First-principles data

Q: What does r2SCAN meta-GGA give for Nb2BN (space group No. 63)?
A: The net spin moment is 0.0 μB per atom.

Q: What does r2SCAN+U give for Y2Cu3O6 (space group No. 191)?
A: The net spin moment is 0.0 μB per atom.

Task: estimate the r2SCAN+U+rVV10 result for V2MoO7 (space group No. 9).
Answer: net spin moment 0.2 μB per atom

Q: What does r2SCAN meta-GGA give for NbSi4N7 (space group No. 216)?
A: The net spin moment is 0.0 μB per atom.